Computed values

* Si dangling bond (backed by three O) with P in place of the Si near the interface of SiO2 on Si(001) (model 2), 2.6 Å from interface 1 on the amorphous SiO<sub>2</sub> side: r2SCAN (remark: one site in one model; shallow levels aren't counted) stable charge state throughout the Si band gap 0.00 e